First-principles data

We ran rev-vdW-DF2 on orthorhombic MoZrSiGe in Pmmm, #47 (at 3 GPa) and found that its density of electronic states g(E) within roughly 0.2 eV on either side of the Fermi level is 0.564 states/eV per atom and its average electron speed at the Fermi level is 5.383 10⁵ m/s.
When a sheet of VSnSe3S (-1.6% biaxial strain in its plane) is calculated with RPBE, the density of electronic states g(E) within roughly 0.2 eV on either side of the Fermi level is 0.461 states/eV per atom, the spin polarization P close to the Fermi level is 59.74 % and the highest spin moment of any atom is 1.026 Bohr magnetons.
We ran LDA on tetragonal InAu in P4/mmm, #123 and found that its density of electronic states g(E) within roughly 0.2 eV on either side of the Fermi level is 0.304 states/eV per atom and its average electron speed at the Fermi level is 11.92 10⁵ m/s.
When cubic ordered Hf0.25Zr0.75C in Pm-3m, #221 (+2% uniaxial strain along [111]) is calculated with PBEsol, the density of electronic states g(E) within roughly 0.2 eV on either side of the Fermi level is 0.134 states/eV per atom, the strain energy is 5.874 meV per atom and the uniaxial stress (tension positive) is 7.926 GPa.
When rhombohedral Fe5Mn2 in R-3m, #166 (+1.5% uniaxial strain along [0001]) is calculated with PBE (remark: doubtful), the density of electronic states g(E) within roughly 0.2 eV on either side of the Fermi level is 1.775 states/eV per atom, the strain energy is 3.773 meV per atom and the uniaxial stress (tension positive) is 7.617 GPa.
We ran r2SCAN on orthorhombic Al2WTi in Pmmm, #47 and found that its density of electronic states g(E) within roughly 0.2 eV on either side of the Fermi level is 0.464 states/eV per atom and its average electron speed at the Fermi level is 4.509 10⁵ m/s.
We ran WC on tetragonal Al2CuTa in I4/mmm, #139 and found that its density of electronic states g(E) within roughly 0.2 eV on either side of the Fermi level is 1.122 states/eV per atom and its average electron speed at the Fermi level is 2.703 10⁵ m/s.
We ran RPBE on Ti2HfCN2 in P3m1 (+2.4% biaxial strain in the (0001) plane, other dimensions held) and found that its density of electronic states g(E) within roughly 0.2 eV on either side of the Fermi level is 0.383 states/eV per atom, its strain energy is 21.30 meV per atom and its average in-plane normal stress (+ tensile, − compressive) is 12.73 GPa.
We ran LAK on tetragonal TaHfC2 in P4/mmm, #123 and found that its density of electronic states g(E) within roughly 0.2 eV on either side of the Fermi level is 0.241 states/eV per atom and its average electron speed at the Fermi level is 8.921 10⁵ m/s.
When tetragonal NbTiBa2O6 in P4/mmm, #123 is calculated with PBEsol, the density of electronic states g(E) within roughly 0.2 eV on either side of the Fermi level is 0.198 states/eV per atom, the G_VRH is 109.0 GPa, the Young's modulus (Voigt–Reuss–Hill average) is 272.5 GPa, the elastic tensor component C11 is 343.5 GPa, the elastic tensor component C12 is 103.7 GPa and the elastic tensor component C13 is 102.4 GPa.
We ran r2SCAN on orthorhombic NbHfGe4 in F222, #22 and found that its density of electronic states g(E) within roughly 0.2 eV on either side of the Fermi level is 0.299 states/eV per atom.
We ran r2SCAN on PtNiSi2 in Pmc21 and found that its density of electronic states g(E) within roughly 0.2 eV on either side of the Fermi level is 0.236 states/eV per atom.
When hexagonal NbPI in P-6m2, #187 is calculated with rev-vdW-DF2, the density of electronic states g(E) within roughly 0.2 eV on either side of the Fermi level is 0.927 states/eV per atom.
When L10 MnPd in P4/mmm is calculated with PBE (remark: not the ground state; doubtful), the density of electronic states g(E) within roughly 0.2 eV on either side of the Fermi level is 0.414 states/eV per atom.
When orthorhombic TaZrGe2 in Pmm2, #25 (on the lattice of TiTaGe2) is calculated with MS2, the density of electronic states g(E) within roughly 0.2 eV on either side of the Fermi level is 0.428 states/eV per atom and the average electron speed at the Fermi level is 6.108 10⁵ m/s.
When monoclinic CSi7 in Pm, #6 is calculated with r2SCAN, the density of electronic states g(E) within roughly 0.2 eV on either side of the Fermi level is 0.051 states/eV per atom.